PBEsol run on Te5Se3 (space group I4/mmm, #139) (remark: doubtful: the cell and its end members may not have kept one structure) finished: mixing energy relative to Te and Se in the Cmmm structure = 6.896 meV atom⁻¹
LDA run on TeSe (space group P4/mmm, #123) (remark: doubtful: it includes the strain energy of another functional's geometry) finished: mixing energy relative to Te and Se in the Cmmm structure = 22.51 meV atom⁻¹